Simulation summary

Boltzmann equation in PET-MAD, on a structure that the potential relaxed and DFT didn't gives CdGa2SiP4 (I-4) (temperature: 300) a proportion of lattice thermal conductivity due to interband phonon tunnelling at 300 K (Boltzmann transport, machine-learned interatomic potential) of 0.38 %, a Γ_4ph/Γ_total of heat-carrying modes (300 K, BTE, ML potential) of 7.9 %, a thermal-conductivity-weighted median phonon mean free path at 300 K from the BTE with a machine-learning interatomic potential of 428.6 nm, an a-axis lattice thermal conductivity at 300 K (BTE, machine-learned potential) of 19.71 W/(m K), a κL along b at 300 K (BTE, MLIP) of 19.71 W/(m K) and a phonon thermal conductivity along the c axis at 300 K from the BTE with an ML potential of 15.61 W/(m K).